[r2SCAN+D3(BJ)-ATM] (100)-oriented Fr2MoOCl5 surface in I4mm, d_slab = 7.3 Å (remark: doubtful: it includes the strain energy of another functional's geometry): surface energy = 0.15 J/m2
[hybrid DFT (HSE06)] MnSbTe in P3m1, nanosheet, 1-layer-thick film (remark: doubtful: it includes the strain energy of another functional's geometry): energy of formation = -0.01 eV/atom
[SCAN] CaMgInZn4 in I-4m2 (remark: doubtful: it includes the strain energy of another functional's geometry): energy of mixing from CaMg2Zn4 and CaIn2Zn4 in the I4/mmm structure = -43.60 meV/atom
[TM] Cu2As2ClF9 in P1, middle pair (remark: not the ground state; doubtful: the moment doesn't fit the electron count, so bands are partly filled on this k-mesh): computed widest gap near the Fermi level = 2.541 eV, computed gap between filled and empty levels = 0.000 eV
[hybrid DFT (HSE06)] Ti2ZnAl in P4/mmm, neutral Al vacancy defect (Vac_Al), 32-atom supercell, elemental reference states (remark: doubtful: it includes the strain energy of another functional's geometry): defect formation energy = 3.21 eV
[hybrid DFT (HSE06)] La2AuAl7 in C222, substitutional Sn impurity at the Al site (Sn_Al) (site 5 of 5), on 1 of 21 sublattice sites: density of states within about 0.4 eV of the Fermi level = 0.324 states/eV per atom
[DFT (r2SCAN)] Sr3Ti2RuO9 in Cmmm, substitutional Nb impurity at the Ti site (Nb_Ti), on 1 of 4 sublattice sites: density of states within about 0.4 eV of the Fermi level = 0.120 states/eV per atom, net spin moment of the cell = 3 μB, largest spin moment on one atom = 1.012 μB
[DFT (r2SCAN)] HgHfTiAg in Cmm2: bulk modulus = 112 GPa
[hybrid DFT (HSE06)] (101)-oriented Sc5Si3 surface in I4/mcm, d_slab = 11.9 Å (remark: doubtful: it includes the strain energy of another functional's geometry): surface energy = 1.36 J/m2
[DFT (PBEsol)] (010)-oriented Sr4BiBr5 surface in C2/m, d_slab = 9.2 Å: electron affinity = 2.92 eV
[DFT (PBEsol)] Sc2AlIn3N6 in P31m: shear modulus (Hill average) = 54.80 GPa, Young's modulus (Hill average) = 146.5 GPa, highest zone-centre vibration of the computed cell = 657.4 cm⁻¹, energy of mixing from AlInN2 and ScInN2 in the P3m1 structure = -4.345 meV/atom, Poisson's ratio (Hill average) = 0.336, longitudinal speed of sound in a polycrystal = 6.447 km/s
[r2SCAN+rVV10] half-Heusler TiPtGe in F-43m: volume = 17.5 Å³/atom
[AM05] Ti2Ge in P4/nmm, substitutional Mn impurity at the Ti site (Mn_Ti) (5-fold site), on 1 of 16 sublattice sites: density of states within about 0.4 eV of the Fermi level = 0.912 states/eV per atom, spin polarisation near the Fermi level = 1.74 %, net spin moment of the cell = 3.311 μB, largest spin moment on one atom = 2.926 μB
[DFT (PBEsol)] Sr3NbTi2O9 in P-3m1, substitutional N impurity at the O site (N_O) (next to 2 Ti), on 1 of 27 sublattice sites: substitution energy = 3.24 eV
[DFT (r2SCAN)] 2H-SiC, substitutional Au impurity at the Si site (Au_Si), 6.25% Au substitution: net spin moment of the cell = 3 μB, largest spin moment on one atom = 0.428 μB
[vdW-DF2] Ba2Zn3In2 in C2/m, neutral native Zn interstitial (Zn_i), calculated in a cell of 28 atoms: density of states within about 0.4 eV of the Fermi level = 0.671 states/eV per atom
[DD-r2SCANH] Zr3S4Se2 in P-3m1, neutral S vacancy defect (Vac_S) (site 1 of 2), calculated in a cell of 36 atoms (remark: doubtful: the moment doesn't fit the electron count, so bands are partly filled on this k-mesh): computed widest gap near the Fermi level = 0.312 eV, computed gap between filled and empty levels = 0.000 eV, net spin moment of the cell = 1.488 μB, largest spin moment on one atom = 0.187 μB
[DFT (PBEsol)] AgP3O8 in C2/m: energy of formation = -1.82 eV/atom
[DFT (r2SCAN)] (010)-oriented SrTlO2Br surface in P2_1/m, d_slab = 6.5 Å: electron affinity = 3.09 eV
[MACE-MPA-0+D3(BJ) (machine-learned potential)] Ba2BiNbO6 in C2/c, substitutional Ge impurity at the Bi site (Ge_Bi), on 1 of 4 sublattice sites (remark: doubtful): substitution energy = -0.28 eV
[DFT (PBEsol)] Sc5Si2Te in Fmmm, substitutional I impurity at the Te site (I_Te), on 1 of 4 sublattice sites: substitution energy = 1.11 eV
[DFT (PBEsol)] K3LaBr6 in R-3, (11-20) surface, 8.2 Å film: electron affinity = 2.34 eV
[DFT (LDA)] Sc3P in Pnma, neutral P vacancy defect (Vac_P), Sc-rich limit, 32-atom supercell (remark: doubtful: it includes the strain energy of another functional's geometry): defect formation energy = 1.04 eV
[DFT (r2SCAN)] Fe7Ir in P4/mmm, substitutional Cu impurity at the Ir site (Cu_Ir), on 1 of 4 sublattice sites: density of states within about 0.4 eV of the Fermi level = 0.660 states/eV per atom, spin polarisation near the Fermi level = -48.98 %, net spin moment of the cell = 78.34 μB, largest spin moment on one atom = 2.905 μB
[DFT (PBEsol)] zinc-blende BP in F-43m (remark: doubtful): mean electronic relative permittivity = 9.336, long-wavelength refractive index (mean over directions) = 3.055; vs observed: electronic permittivity 7.8 (300 K), refractive index 3.1 (zincblende, visible range)
[PBEsol+DMFT] Ag2MoBr6 in R-3, nanosheet, thickness of 2 layers: computed band gap = 0.00 eV
[r2SCAN+D3(BJ)-ATM] LuVO4 in C2/c, substitutional Pd impurity at the Lu site (Pd_Lu), on 1 of 4 sublattice sites: computed gap between filled and empty levels = 0.587 eV
[DFT (PBEsol)] Fe2CuAl3, thin (110)-oriented layer, approximately 8 Å thick, with Ag on the outermost Cu sites: computed band gap = 0.00 eV
[SCAN] W2MoS4Te2, nanosheet (remark: doubtful): electron affinity = 3.39 eV
[SevenNet-l3i5+D3(BJ) (machine-learned potential)] InAl6P4As3 in R3m, substitutional Ge impurity at the P site (Ge_P) (site 3 of 4), on 1 of 12 sublattice sites: substitution energy = 1.32 eV
[hybrid DFT (HSE06)] (100)-oriented Mn3Ni surface in I4/mmm, d_slab = 3.5 Å (remark: doubtful): density of states within about 0.2 eV of the Fermi level = 0.316 states/eV per atom, spin polarisation near the Fermi level = -10.30 %
[DFT (LDA)] (101)-oriented Sr2Cu surface in I4/mmm, d_slab = 11.0 Å: work function = 2.75 eV